First-principles data

When SnNbP₃O₁₂ [R3c, #161] is calculated with DFT-r2SCAN, the mean Bader atomic volume of tin is 9.1 Å³, the mean Bader atomic volume of niobium is 8.9 Å³, the mean Bader atomic volume of phosphorus is 2.8 Å³ and the mean Bader atomic volume of oxygen is 16.5 Å³.